When BaAg2IrF8 [No. 10] is calculated with r²SCAN, the average electron effective mass is 32.00 m_0.